Computed values

With PET-OMat-S (machine-learned potential), we obtain for silver substituting for indium (site 2 of 2) in super-Cmcm InSb (1 in 12) (remark: doubtful: this method may have relaxed the cell to another structure than the given one) a substitutional energy of 0.38 eV.
With r²SCAN, we obtain for Hg2CdSe3 in Cmc21, No. 36 a G_VRH of 13.54 GPa, a Young's modulus E in the Hill approximation of 37.27 GPa, a CdSe–HgSe mixing energy (P63mc endmembers as reference) of 4.581 meV/atom, a Voigt-Reuss-Hill Poisson ratio ν_VRH of 0.376, a speed of sound (longitudinal, polycrystalline) of 3.111 km s⁻¹ and a polycrystalline shear wave velocity of 1.386 km s⁻¹.